DFT results

r2SCAN+rVV10 gives the reaction Zr* + 4 F* + 4 Sn(acac)2(g) → Zr vacancy + Zr(acac)4(g) + 4 SnF(acac)(g) at a top Zr atom (originally bonded to 6 F) on non-crystalline ZrF<sub>4</sub> (1.39 nm² cell) (remark: this method missed its lab check on which materials etch; one site of one small amorphous model) a total reaction energy per atom removed of 2.13 eV.
HSE06-D3(BJ)//r2SCAN+rVV10 predicts that the reaction Zr* + 4 F* + 2 Hacnac(g) → Zr vacancy + ZrF2(acnac)2(g) + 2 HF(g) (acnac = 4-iminopent-2-en-2-olate) at a top Zr atom (originally bonded to 6 F; already out on the surface, 6.4 Å from its lattice site) on fluorinated m-ZrO<sub>2</sub>(-111) with 18.0 F/nm² (in a rebuilt form of the surface, 1.33 nm² cell) (remark: r2SCAN+rVV10 missed its lab check on which materials etch; the surface has many rebuilt forms, and lower ones may exist; the surface is metastable, as it has a lower form) has a total reaction energy per atom removed of 2.36 eV.
HSE06-D3(BJ)//r2SCAN+rVV10 gives the reaction Al* + 3 F* + 2 SiI4(g) → Al vacancy + AlFI2(g) + 2 SiFI3(g) at a top Al atom (originally bonded to 5 F) on α-AlF3(11-20) (1.39 nm² cell) (remark: r2SCAN+rVV10 missed its lab check on which materials etch) a total reaction energy per atom removed of 3.57 eV.
ωB97M-V//r2SCAN+rVV10 predicts that the reaction Hf* + 4 F* + 4 Si(CH3)3(OCH3)(g) → Hf vacancy + Hf(OCH3)4(g) + 4 SiF(CH3)3(g) at a top Hf atom (originally bonded to 6 F) on HfF<sub>4</sub> (-111) surface (1.78 nm² cell) (remark: r2SCAN+rVV10 missed its lab check on which materials etch) has a total reaction energy per atom removed of 2.67 eV.
r2SCAN+rVV10 predicts that the reaction Al* + 3 HCl(g) + DME(g) → Al vacancy holding 3 H + AlCl3(DME)(g) (DME = 1,2-dimethoxyethane) at a top Al atom (originally bonded to 3 O) on unmodified α-Al<sub>2</sub>O<sub>3</sub>(0001) surface (1.37 nm² cell) (remark: not checked against measurements) has a total reaction energy per atom removed of -2.86 eV.
RPBE//r2SCAN+rVV10 predicts that the reaction Sn* + 4 F* + SiI4(g) → Sn vacancy + SnF3I(g) + SiFI3(g) at a top Sn atom (originally bonded to 5 O and 1 F) on fluorinated rutile SnO<sub>2</sub> (110) facet with 9.3 × 10¹⁴ F atoms/cm² (1.29 nm² cell) (remark: r2SCAN+rVV10 missed its lab check on which materials etch; sensitive to the slab's thickness) has a total reaction energy per atom removed of 1.45 eV.
ωB97M-V//r2SCAN+rVV10 gives the reaction Ga* + 3 F* + 2 C2H6(g) → Ga vacancy + GaF(C2H5)2(g) + 2 HF(g) at a top Ga atom (originally bonded to 6 F) on six-coordinated surface site of GaF<sub>3</sub>(01-12) (2.01 nm² cell) (remark: r2SCAN+rVV10 missed its lab check on which materials etch) a total reaction energy per atom removed of 6.01 eV.
r2SCAN+rVV10 predicts that the reaction Ga* + 3 F* + 3 Hacnac(g) → Ga vacancy + Ga(acnac)3(g) + 3 HF(g) (acnac = 4-iminopent-2-en-2-olate) at a top Ga atom (originally bonded to 3 F and 2 O) on fluorinated β-Ga2O3(010), with 11.6 F per nm² (1.37 nm² cell) (remark: this method missed its lab check on which materials etch; the surface is metastable, as it has a lower form) has a total reaction energy per atom removed of 4.16 eV.
rev-vdW-DF2//r2SCAN+rVV10 predicts that the reaction La* + 3 Cl* + Hdmae(g) → La vacancy + LaCl2(dmae)(g) + HCl(g) (dmae = 2-dimethylaminoethoxide) at a top La atom (originally bonded to 8 Cl) on LaCl3(10-10) (1.96 nm² cell) (remark: r2SCAN+rVV10 missed its lab check on which materials etch) has a total reaction energy per atom removed of 4.12 eV.
r2SCAN+rVV10 gives the reaction Mg* + 2 F* + H2O(g) → Mg vacancy + MgF(OH)(g) + HF(g) at a top Mg atom (originally bonded to 5 F) on MgF<sub>2</sub> (110) surface (1.58 nm² cell) (remark: this method missed its lab check on which materials etch) a total reaction energy per atom removed of 6.87 eV.
ωB97M-V//r2SCAN+rVV10 gives the etch reaction 1/2 Y2O3(s) + 3 Hdmae(g) → Y(dmae)3(g) + 1.5 H2O(g) (dmae = 2-dimethylaminoethoxide) of bulk Y2O3 (Ia-3) (remark: only r2SCAN+rVV10 has a lab check's verdict) a total reaction energy per atom removed of 1.10 eV.
HSE06-D3(BJ)//r2SCAN+rVV10 predicts that the etch reaction SnF4(s) + 3 H(Me2amd)(g) → SnF(Me2amd)3(g) + 3 HF(g) (Me2amd = N,N'-dimethylacetamidinate) of periodic bulk crystal of SnF<sub>4</sub> (I4/mmm) (remark: only r2SCAN+rVV10 has a lab check's verdict) has a total reaction energy per atom removed of 1.57 eV.